Simulation summary

crystal, functional, valence band offset of Au2O3 with respect to BP [eV], conduction band offset of Au2O3 with respect to BP [eV]
film of Au2O3(010) on BP(110), r2SCAN+rVV10 with HSE06 band edges, -0.949, -0.399